Simulation summary

Within DFT (r2SCAN), the point defect $\mathrm{Cl_{Te}}$ in Pd$_7$SnP$_2$Te$_2$ (I4/mmm, No. 139) (1 in 4) is found to have a substitutional energy of 0.00 eV.

The point defect $\mathrm{Cd_{Pd}}$ (next to 2 Ga, 2 Ge and 7 Pd) in palladium gallium germanide (Pd$_8$GaGe$_2$) (Immm, No. 71) (6.25% Cd) was studied in DFT (r2SCAN), where its N(E) within ~0.4 eV of E$_F$ equals 0.305 states/eV per atom.

Within DFT (PBEsol), the (101) surface plane of V-Ir compound VIr$_2$ (I4$_1$/amd, No. 141) (7.4 Å film) is found to have a magnetic moment per atom of 0.00 Bohr magnetons per atom.

The (110) surface plane of indium selenide (In$_3$Se$_4$) (C2/m, No. 12) (11.4 Å film) was studied in r2SCAN+SOC (remark: doubtful: it includes the strain energy of another functional's geometry), where its γ$_{surf}$ equals 0.24 J/m^2.

magnesium cobalt boride (MgCoB) (P4/nmm, No. 129) was studied in DFT (r2SCAN), where its N(E) within ~0.4 eV of E$_F$ equals 0.249 states/eV per atom.

Within DFT (r2SCAN), the neutral point defect $\mathrm{He_{i}}$ in potassium iridium fluoride (K$_2$IrF$_6$) (P$\bar{3}$m1, No. 164) (27-atom cell) (remark: doubtful) is found to have a total spin magnetic moment of the cell of 3 Bohr magnetons.

Within PET-OMat-S (machine-learned potential), the (001) surface of IrCo (I41/amd) (7.4 Å film) is found to have a γ$_{surf}$ of 2.83 J/m^2.

A 2D sheet of Ga$_2$TeSe (Pnma, No. 62) (2 layers) was studied in PBEsol+D3, where its ionisation energy equals 5.10 eV.

Within DFT (r2SCAN), the point defect $\mathrm{Bi_{Si}}$ in CuSiO$_3$ (Pmma, No. 51) (1 in 6) (remark: not the ground state) is found to have a total spin magnetic moment of the cell of 5 Bohr magnetons and a maximum atom-resolved spin moment of 0.718 Bohr magnetons.

Within optPBE-vdW, Ti2Mo5CrN8 (P3m1) (remark: doubtful: it includes the strain energy of another functional's geometry) is found to have a heat of formation of -0.77 eV per atom.

C15 NbCr$_2$ was studied in DFT (PBEsol), where its heat of formation equals -0.03 eV per atom. Measurements on NbCr2 (Fd-3m) find a formation enthalpy of -5 kcal/mol (298 K).

Within HISS+SOC, a (10$\bar{1}$0) surface slab of barium oxide (BaO) (about 8 Å thick) is found to have an EA of 0.78 eV.

The (11-20) surface of Co4NiCu (P3m1) (6.1 Å film) was studied in SOGGA, where its magnetic moment per atom equals 1.27 Bohr magnetons per atom.

Within hybrid DFT (HSE06), the point defect $\mathrm{Cu_{Sn}}$ in strontium tin oxide (Sr$_2$SnO$_4$) (Cmce, No. 64) (1 in 4) is found to have a substitutional energy of 5.92 eV.

The (110) surface plane of niobium nitride (NbN) (I4$_1$md, No. 109) (7.1 Å film) was studied in hybrid DFT (HSE06), where its calculated lowest direct band-gap energy E$_{dir}$ equals 0.525 eV.

The point defect $\mathrm{Cd_{In}}$ in magnesium hafnium indium carbide (MgHf$_4$InC$_2$) (P$\bar{6}$m2, No. 187) (1 in 4) was studied in DFT (r2SCAN) (remark: doubtful: the k-mesh, or the interpolation on it, may be too coarse), where its cell parameter a equals 3.292 Å, its lattice parameter c equals 15.27 Å and its average distance from the dopant site to its 12 nearest neighbors equals 3.213 Å.

Within AM05, a neutral I vacancy (next to 2 Ga, 3 K and 1 Na) in K2NaGaI4 (P2/m) (32-atom cell) is found to have a total spin magnetic moment of the cell of 1 Bohr magnetons and a maximum atom-resolved spin moment of 0.132 Bohr magnetons.

Within SCAN+rVV10, Sb substituting for Bi in Cu2BiO4 (C2/c) (1 in 4) is found to have a N(E) within ~0.4 eV of E$_F$ of 0.192 states/eV per atom, a spin polarization around the Fermi energy of 49.42 %, a total spin magnetic moment of the cell of 5.997 Bohr magnetons and a maximum atom-resolved spin moment of 0.599 Bohr magnetons.

K2Po (Fm-3m) was studied in r2SCAN+D4, where its conduction-band effective mass equals 0.27 m0.

The point defect $\mathrm{Se_{O}}$ (site 1 of 2) in niobium oxide (Nb$_4$O$_5$) (P4$_2$/nmc, No. 137) (1 in 20) was studied in hybrid DFT (HSE06), where its substitutional energy equals 5.64 eV.

A (001) surface slab of barium gold germanide (Ba$_3$Au$_2$Ge$_4$) (about 9 Å thick (on the ordered crystal's own axes), with La for the outermost Ba) was studied in DFT (r2SCAN), where its N(E) within ~0.2 eV of E$_F$ equals 0.731 states/eV per atom.

The (010) surface plane of Ga$_2$AlB$_2$P$_5$ (Cm, No. 8) (5.3 Å film) was studied in DFT (r2SCAN), where its ionisation energy equals 5.58 eV.

The neutral point defect $\mathrm{Pb_{i}}$ in PbSnSSe (P2/m, No. 10) (32-atom cell, from the pure elements) was studied in hybrid DFT (HSE06) (remark: doubtful: it includes the strain energy of another functional's geometry), where its formation energy E$_f$ equals 2.47 eV.

The (001) surface plane of calcium indium iridium germanide (CaIn$_2$Ir$_4$Ge$_4$) (I$\bar{4}$2m, No. 121) (13.1 Å film) was studied in DFT (PBEsol), where its E$_{vac}$ − E$_F$ equals 4.93 eV.